Simulation summary

Task: estimate the DFT-PBEsol result for CdAl₂SiO₆ [R3].
Answer: E_f -2.5 eV atom⁻¹

Task: estimate the WC result for SrPd₅Ge₂ [Immm] (remark: doubtful: it includes the strain energy of another functional's geometry).
Answer: E_f -0.6 eV atom⁻¹

Q: What does DFT-PBEsol give for TiTaO₄ [P2₁/c]?
A: The E_f is -2.9 eV atom⁻¹.

Task: estimate the optB88-vdW result for AgPd2Zn [P4/mmm] (started as P4/mmm).
Answer: E_f -0.3 eV atom⁻¹